Simulation summary

orthorhombic In$_3$P$_2$As in Imm2 was studied in GFN1-xTB (tight binding), where its bulk modulus B equals 62 GPa.